At the ωB97M-V/SMD//B3LYP-D4 level, H3O⁺-assisted Si–O scission of SiF3-OSi(NH2)3 (SiON cluster model) by HF in water (associative reaction path, 1 M etchant as a preformed complex, 3 added explicit waters) (remark: this method missed its lab check) shows a TS4 free energy referenced to the infinitely separated reactants (Si–O bond rupture and H transfer, 25 °C) of -32.8 kJ/mol and a Gibbs free energy of the product complex relative to the separated reactants at 25 °C of -56.9 kJ/mol.
At the rev-vdW-DF2//r²SCAN+rVV10 level, ethanol adsorbed on amorphous Si3N4 with 4.3 NH2 and 4.3 NH per nm² (1.16 nm² cell) (remark: not checked against measurements; one patch of a glass that a learned potential made; the slab has a lower form) shows an adsorption energy for molecular (undissociated) adsorption, negative if favorable of -0.81 eV.